DFT results

With ωB97X-D3(BJ), we obtain for the gas-phase protolysis TaCl4F + HF → TaCl3F2 + HCl a distance between the newly bonded Ta and F atoms in the first product of 1.88 Å, a Mayer bond order of the new Ta-F bond in the first product of 1.06, a first product's Hirshfeld charge on tantalum of 0.74 e, a r(H–Cl) for the bond formed in the second product of 1.28 Å and a second-product Mayer bond order for the newly created H–Cl bond of 0.99.